{"compound": "CrNbC2 (chromium niobium carbide)", "space_group": "P-6m2", "system": "(11-20) face, slab thickness = 5.8 Å", "method": "r²SCAN", "remark": "doubtful: it includes the strain energy of another functional's geometry", "surface energy σ [J/m2]": 2.72}